DFT results

Q: What does PET-OMAD-S (machine-learned potential) give for In₃P₂As in I4̄m2, no. 119?
A: The relative energy taking the P4̄m2 atomic ordering with 44% unlike-species pairs as zero is -0.017 meV/atom.